Crystal	Space group	Functional	Magnetic moment [μB/atom]
AuBe5-type ZrNi5	F-43m	optB86b-vdW	0.00